H abstraction from N2H4* forming NH2NH* and H* on Mo(110) functionalized with 2.3 acac per nm², 1.75 nm² cell, acac: acetylacetonate | rev-vdW-DF2 (remark: this method missed its lab check on clean surfaces' barriers; the layer has a lower arrangement that the search missed; any barrier to entering the layer is left out) | ETS relative to the gas-phase reactant -0.79 eV
the reaction Ru(tmm)(CO)3* → Ru(tmm)(CO)2* + CO* on Ru(10-15) precovered with 2.4 tmm per nm², 1.69 nm² cell, tmm: trimethylenemethane | rev-vdW-DF2 (remark: this method missed its lab check on clean surfaces' barriers) | ETS relative to the gas-phase reactant -3.23 eV
formation of CHOH* and O* from HCOOH* on the Rh(211) slab with Cp preadsorbed at a surface density of 1.7 nm⁻², slab area 1.78 × 10⁻¹⁴ cm² per cell | rev-vdW-DF2 (remark: this method missed its lab check on clean surfaces' barriers; the barrier may be too high, as the path starts above the reactants' lowest state; the search may have missed a lower arrangement of the layer; any barrier to entering the layer is left out) | ETS relative to the gas-phase reactant 0.14 eV